DFT results

Compound; Symmetry; System; Method; Electron affinity [eV]; measured
rutile (TiO2); -; (110) slab, 13.0 Å film; PBEsol+U; 5.0; TiO2 (rutile, P42/mnm): electron affinity 3.9 eV (approximate)
BeZn2S3; P3m1; (11-20) surface, 3.7 Å film; HSE06@PBE; 2.6; -
GaAl4As5; R3m; (11-20) surface, 8.1 Å film; DFT (PBE); 4.1; -
β-Y2Si2O7(110) surface; -; 10.8 Å film; HSE06@PBE; 1.8; -
ordered HgS0.5Te0.5(11-20) surface; #160; 8.8 Å film; DFT (LDA); 4.7; -
Sn2SiGe3(11-20) surface; #156; 6.3 Å film, hydrogen-capped; DFT (PBEsol); 3.5; -
tetragonal BaSnF4; -; sheet, 1 layer; PBE0@PBE; 0.9; -
BAs; #194; sheet, 2 layers; DFT (r2SCAN); 4.7; -